{"compound": "gamma-tellurium dioxide", "space_group": "P2_12_12_1", "system": "-2% uniaxial strain along [001]", "method": "DFT (PBEsol)", "mh* (harmonic average over directions) [m₀]": 2.436, "median energy of optical transitions [eV]": 5.853, "elastic strain energy [meV per atom]": 0.935, "uniaxial stress (tension positive) [GPa]": -0.808}